With DFT (r2SCAN), we obtain for the (Ti(Mg)–F(O)) defect complex in rock-salt MgO (ground-state configuration in each charge state) (remark: the pair may not be bound; the supercell may bias an open shell's anisotropy; not checked against measurements) a minimum eigenvalue of the elastic dipole tensor P(q = +2), electron chemical potential at the VBM (positive for a defect that expands the host) of 5.3 eV, an elastic dipole P_mid (intermediate eigenvalue, positive for outward expansion of the crystal), charge +2, E_F = VBM of 6.9 eV and a P_1 in the +2 charge state for E_F = E_v (elastic dipole principal values ordered P_1 ≥ P_2 ≥ P_3, positive for dilatation of the crystal) of 7.4 eV.
With DD-r²SCAN, we obtain for Ga on Hf's site next to Ta on Hf's site in HfZrO4 [Pc] (an ordered alloy, in its lowest form at each charge) (remark: the supercell may bias an open shell's anisotropy; not checked against measurements) a minimum eigenvalue of the elastic dipole tensor P(q = -1), electron chemical potential at the VBM (positive for a defect that expands the host) of -5.4 eV, an elastic dipole P_mid (intermediate eigenvalue, positive for outward expansion of the crystal), charge -1, E_F = VBM of -4.3 eV and a P_1 in the -1 charge state for E_F = E_v (elastic dipole principal values ordered P_1 ≥ P_2 ≥ P_3, positive for dilatation of the crystal) of 3.0 eV.
Calculations on As on Si's site next to S on C's site in 4H-SiC [P63mc] (in its lowest form at each charge) with DFT (r2SCAN) (remark: not checked against measurements) yield a minimum eigenvalue of the elastic dipole tensor P(q = +1), electron chemical potential at the VBM (positive for a defect that expands the host) of 20.8 eV, an elastic dipole P_mid (intermediate eigenvalue, positive for outward expansion of the crystal), charge +1, E_F = VBM of 20.8 eV and a P_1 in the +1 charge state for E_F = E_v (elastic dipole principal values ordered P_1 ≥ P_2 ≥ P_3, positive for dilatation of the crystal) of 21.8 eV.
Calculations on the (Sr(Hf)–Ba(Hf)) defect complex in monoclinic HfO2 [P21/c] (ground-state configuration in each charge state) with hybrid DFT (HSE06) (remark: the pair may not be bound; not checked against measurements) yield a minimum eigenvalue of the elastic dipole tensor P(q = -4), electron chemical potential at the VBM (positive for a defect that expands the host) of 13.4 eV, an elastic dipole P_mid (intermediate eigenvalue, positive for outward expansion of the crystal), charge -4, E_F = VBM of 41.9 eV and a P_1 in the -4 charge state for E_F = E_v (elastic dipole principal values ordered P_1 ≥ P_2 ≥ P_3, positive for dilatation of the crystal) of 45.6 eV.
Calculations on Be on Al's site next to Zn on Al's site in wurtzite AlN [P63mc] (in its lowest form at each charge) with DFT (r2SCAN) (remark: the pair may not be bound; not checked against measurements) yield a minimum eigenvalue of the elastic dipole tensor P(q = -2), electron chemical potential at the VBM (positive for a defect that expands the host) of -10.9 eV, an elastic dipole P_mid (intermediate eigenvalue, positive for outward expansion of the crystal), charge -2, E_F = VBM of 7.2 eV and a P_1 in the -2 charge state for E_F = E_v (elastic dipole principal values ordered P_1 ≥ P_2 ≥ P_3, positive for dilatation of the crystal) of 7.5 eV.
With hybrid DFT (HSE06), we obtain for the point defect Li(i) in rhombohedral AlLaO3 [R-3c] (in the energetically most favorable arrangement on its migration route) (remark: rough, as the host's stress is far from linear; depends on the cell's size; not checked against measurements) a minimum eigenvalue of the elastic dipole tensor P(q = +1), electron chemical potential at the VBM (positive for a defect that expands the host) of 1.9 eV, an elastic dipole P_mid (intermediate eigenvalue, positive for outward expansion of the crystal), charge +1, E_F = VBM of 6.2 eV and a P_1 in the +1 charge state for E_F = E_v (elastic dipole principal values ordered P_1 ≥ P_2 ≥ P_3, positive for dilatation of the crystal) of 19.0 eV.
With hybrid DFT (HSE06), we obtain for the (V(As)–Te(As)) defect complex in zinc-blende AsGa [F-43m] (in the energetically most favorable arrangement on its migration route) (remark: a rival form or path lies close; the same calculation in r2SCAN missed its lab check) a minimum eigenvalue of the elastic dipole tensor P(q = -2), electron chemical potential at the VBM (positive for a defect that expands the host) of -7.1 eV, an elastic dipole P_mid (intermediate eigenvalue, positive for outward expansion of the crystal), charge -2, E_F = VBM of 3.6 eV and a P_1 in the -2 charge state for E_F = E_v (elastic dipole principal values ordered P_1 ≥ P_2 ≥ P_3, positive for dilatation of the crystal) of 4.9 eV.
Calculations on the (Ti(Zr)–N(O)) defect complex in monoclinic O2Zr (ground-state configuration in each charge state) with DFT (r2SCAN) (remark: the supercell may bias an open shell's anisotropy; not checked against measurements) yield a minimum eigenvalue of the elastic dipole tensor P(q = +2), electron chemical potential at the VBM (positive for a defect that expands the host) of -6.4 eV, an elastic dipole P_mid (intermediate eigenvalue, positive for outward expansion of the crystal), charge +2, E_F = VBM of -4.9 eV and a P_1 in the +2 charge state for E_F = E_v (elastic dipole principal values ordered P_1 ≥ P_2 ≥ P_3, positive for dilatation of the crystal) of 1.1 eV.
With DFT-PBEsol, we obtain for the (V(In)–Be(In)) defect complex in zinc-blende InP [F-43m] (in the energetically most favorable arrangement on its migration route) (remark: the pair may not be bound; the same calculation in r2SCAN missed its lab check) a minimum eigenvalue of the elastic dipole tensor P(q = -4), electron chemical potential at the VBM (positive for a defect that expands the host) of -20.6 eV, an elastic dipole P_mid (intermediate eigenvalue, positive for outward expansion of the crystal), charge -4, E_F = VBM of -20.0 eV and a P_1 in the -4 charge state for E_F = E_v (elastic dipole principal values ordered P_1 ≥ P_2 ≥ P_3, positive for dilatation of the crystal) of -18.3 eV.
With DFT (r2SCAN), we obtain for the (V(Ga)–F(N)) defect complex in hexagonal GaN (ground-state configuration in each charge state) (remark: the spin is unsure; not checked against measurements) a minimum eigenvalue of the elastic dipole tensor P(q = +1), electron chemical potential at the VBM (positive for a defect that expands the host) of 2.5 eV, an elastic dipole P_mid (intermediate eigenvalue, positive for outward expansion of the crystal), charge +1, E_F = VBM of 5.7 eV and a P_1 in the +1 charge state for E_F = E_v (elastic dipole principal values ordered P_1 ≥ P_2 ≥ P_3, positive for dilatation of the crystal) of 9.5 eV.
Calculations on the (F(i)–Bi(Si)) defect complex in diamond cubic Si (ground-state configuration in each charge state) with hybrid DFT (HSE06) yield a minimum principal component of the elastic dipole tensor for q = 0 (positive = expansive) of 13.8 eV, a middle principal value of the elastic dipole tensor P_ij at q = 0 (positive = expands the crystal) of 13.8 eV and a largest principal value of the elastic dipole tensor in charge state 0 (positive for lattice expansion) of 14.1 eV.
With DD-r²SCAN, we obtain for the (Cu(i)–Ca(Al)) defect complex in corundum (Al2O3) (ground-state configuration in each charge state) (remark: the supercell may bias an open shell's anisotropy; not checked against measurements) a minimum eigenvalue of the elastic dipole tensor P(q = +2), electron chemical potential at the VBM (positive for a defect that expands the host) of 31.7 eV, an elastic dipole P_mid (intermediate eigenvalue, positive for outward expansion of the crystal), charge +2, E_F = VBM of 33.7 eV and a P_1 in the +2 charge state for E_F = E_v (elastic dipole principal values ordered P_1 ≥ P_2 ≥ P_3, positive for dilatation of the crystal) of 59.3 eV.